Computed values

DFT-r2SCAN predicts that an In atom (bonded to 6 O; 2.56 Å from the defect) at interstitial H (charge +1; as a hydroxyl; nearest metals Zn at 2.4 Å, Ga at 2.5 Å, Ga at 2.5 Å, In at 2.6 Å and In at 3.0 Å) in amorphous InGaZnO4 of low density (5.53 g/cm³) (remark: not checked against measurements; a learned potential made the glass; without the cell's charged background, about 0.2 eV higher per unit of positive charge; with the core hole its sign may differ) has an initial-state contribution to the In 1s binding energy shift from the average over In atoms in the defect-free film of 0.23 eV and an initial-state In 1s core-level shift (CLS) from the same atom's binding energy in the pristine structure of 0.05 eV.